Simulation summary

Calculations on Sb replacing Y in cubic Y₂O₃ (space group Ia-3, no. 206) (charge +1, spin 1/2, on the Y site with 6 O at a mean 2.28 Å, about C3 symmetry, nucleus: Y with 6 O at 2.24 to 2.33 Å, 4.01 Å from the atom with the most spin, mean of 3 alike) with DFT-HSE06 (remark: this charge is never the stable one; the isotropic part lacks core polarization) yield a ⁸⁹Y hyperfine A-tensor eigenvalue of smallest magnitude of -1.91 MHz, a ⁸⁹Y principal hyperfine coupling constant (intermediate in magnitude) of -1.96 MHz and a ⁸⁹Y hyperfine A-tensor eigenvalue of largest magnitude of -2.86 MHz.